Simulation summary

1. Hf6ZrCN6 (Cm), S substituting for N (site 2 of 6), 1 in 18: SCAN+rVV10 density of states within about 0.4 eV of the Fermi level 0.277 states/eV per atom
2. PtPdNi6 (P4/mmm), Mn substituting for Pd, 1 in 4: optPBE-vdW density of states within about 0.4 eV of the Fermi level 1.498 states/eV per atom, spin polarisation near the Fermi level -47.27 %, net spin moment of the cell 20.77 μB, largest spin moment on one atom 3.317 μB
3. TaRhSi (Pnma), Ag substituting for Rh, 25% Ag: r2SCAN density of states within about 0.4 eV of the Fermi level 0.425 states/eV per atom
4. orthorhombic AuBiOS (Cmme), neutral H_i center, 32-atom supercell: OFR2 density of states within about 0.4 eV of the Fermi level 0.098 states/eV per atom
5. tetragonal BaGe2LaRu2 (P4mm), Ag_Ru center, sublattice concentration 1/8: r2SCAN+rVV10 density of states within about 0.4 eV of the Fermi level 0.645 states/eV per atom
6. Pt3Ag5 (R-3m): PBEsol density of states within about 0.4 eV of the Fermi level 0.431 states/eV per atom
7. tetragonal In5RhSc (P4/mmm), neutral In_Sc center, 28-atom supercell: r2SCAN density of states within about 0.4 eV of the Fermi level 0.362 states/eV per atom
8. triclinic NiPd8Pt3 (P1): PBEsol density of states within about 0.4 eV of the Fermi level 1.703 states/eV per atom, spin polarisation near the Fermi level -20.69 %, largest spin moment on one atom 0.942 μB
9. triclinic C2Hf3N5Nb4 (P1), Se_N center (site 3 of 5), sublattice concentration 1/10: HSEsol (remark: doubtful: the cells may differ in a second way, such as a distortion that only some of them made, so their differences needn't come from the stated change) density of states within about 0.4 eV of the Fermi level 0.217 states/eV per atom
10. cubic S8Sc6Zr (Fm-3m): HISS density of states within about 0.4 eV of the Fermi level 0.393 states/eV per atom
11. orthorhombic Mg2PdPt3Zr2 (Imm2): r2SCAN density of states within about 0.4 eV of the Fermi level 0.536 states/eV per atom, energy of mixing from MgZrPd2 and MgZrPt2 in the P63/mmc structure -12.12 meV/atom
12. hexagonal CuSbSr (P63/mmc), Lu_Sr center, dopant: Lu, 12.5%: r2SCAN density of states within about 0.4 eV of the Fermi level 0.334 states/eV per atom
13. A15 GeV3 (Pm-3n), Re_V center, sublattice concentration 1/24: HISS density of states within about 0.4 eV of the Fermi level 0.664 states/eV per atom
14. CSe2TaV, nanosheet: WC density of states within about 0.4 eV of the Fermi level 0.290 states/eV per atom
15. hexagonal As3MnRh6Si (P-6m2), neutral Va_Rh center (4-fold site), 33-atom supercell: r2SCAN density of states within about 0.4 eV of the Fermi level 0.444 states/eV per atom, spin polarisation near the Fermi level -5.64 %, net spin moment of the cell 13.61 μB, largest spin moment on one atom 4.495 μB
16. orthorhombic Mo3Pd13 (Amm2), neutral Pd_Mo center (next to 1 Mo and 11 Pd), 32-atom supercell: rev-vdW-DF2 density of states within about 0.4 eV of the Fermi level 0.997 states/eV per atom